compound  space group  case  method  remark  result  expt.
trigonal Ba3SrNb2O9  No. 164  -  r²SCAN  -  lattice parameter along the a axis 5.958 Å; unit cell dimension c 7.644 Å; density 5.860 g cm⁻³; mean nearest-neighbour distance 2.173 Å; shortest Sr nearest-neighbour distance 2.394 Å; largest Sr–ligand distance in the first coordination shell 2.394 Å  -
V2Al  Cmcm  at 6 GPa  GGA-PBEsol  -  lowest q = 0 optical phonon frequency ν_opt (minus sign if imaginary) 165.7 cm⁻¹  -
GaO  Imm2  +1% uniaxial strain along [010]  MACE-MPA-0 (machine-learned potential)  -  E(ε) − E(0) 0.428 meV/atom; uniaxial stress (tension positive) 0.855 GPa  -
orthorhombic GaAl2P2Sb  No. 44  -  r²SCAN  -  average volume per atom 23.1 Å3/atom  -
zinc-blende InSb  F-43m  +2% uniaxial strain along [110], other dimensions held  MVS  -  theoretical smallest valence-to-conduction band gap at the same k-point 1.207 eV  unstrained InSb (sphalerite, F-43m): band gap 0.17 eV (300 K, direct)
tetragonal YLuInO2  No. 107  -  r²SCAN  without LO-TO splitting  highest phonon wavenumber at q = 0 (without LO–TO splitting) 574 cm⁻¹  -
cubic PdAg7  No. 225  at the lattice parameters of PdZn7  TPSS  -  theoretical E_gap 0.00 eV  -
tetragonal AuFe2Zn  No. 123  -  HSE  -  average volume per atom 14.5 Å3/atom  -